Computed values

Formula  Symmetry  Functional  Remark  Mean first-shell distance at the Ge site [Å]
TaNbGe4  P2  PBEsol  -  2.917
Ge6 S2 Se3 Te1  #8  PBE  -  2.892
ZnGeN2  P3m1  PBEsol  doubtful  1.796
Cl1 F4 Ge4 N1  #8  rVV10  -  2.036